Calculated properties

We ran PBE+D3(BJ) on trigonal W2Mo2S3Se5 (space group No. 156) (at a pressure of 6 GPa) and found that its lowest optical phonon at the zone centre (negative if imaginary) is 28.62 cm⁻¹ and its mean electronic relative permittivity is 14.66.

When cubic tricopper arsenide (space group No. 220) (ε = -2.25% along [001], all other strain components zero) is calculated with DFT (LDA), the mean distance to the nearest neighbour is 2.363 Å, the shortest distance from As to its first shell of neighbours is 2.359 Å and the longest distance from As to its first shell of neighbours is 2.534 Å.

We ran DFT-r2SCAN on rhombohedral SrMn2B2O7 (space group No. 155) and found that its net moment is 0.67 μB per atom.

When a sheet of cobalt(II) chloride (+1.2% in-plane biaxial strain) is calculated with DFT-r2SCAN, the largest spin moment on one atom is 2.614 μB, the energy relative to the unstrained cell is 1.924 meV/atom and the mean in-plane stress, positive in tension is 0.692 N/m.